Simulation summary

sodium manganese oxide (Na$_{4}$Mn$_{3}$O$_{8}$) in F222, No. 22; r2SCAN+U; E$_{f}$ -1.82 eV per atom
Mn$_{8}$Co$_{3}$Ni$_{3}$Cu$_{2}$ intermetallic in Pm$\bar{3}$m, No. 221; DFT (r2SCAN); E$_{f}$ -0.19 eV per atom
Sr2AuTaO6 in I4/m; DFT (r2SCAN); E$_{f}$ -2.46 eV per atom
beta-HfNBr in R-3m; r2SCAN+D4; E$_{f}$ -1.95 eV per atom
ScBO3 in R32; DFT (r2SCAN); E$_{f}$ -3.21 eV per atom
cesium cobalt trichloride in P6$_{3}$/mmc, No. 194; r2SCAN+U; E$_{f}$ -1.61 eV per atom
Cs2AuSb in Fm-3m; DFT-PBE; E$_{f}$ 0.00 eV per atom
lithium hydrogen selenide in R$\bar{3}$, No. 148; DFT-PBE; E$_{f}$ -0.61 eV per atom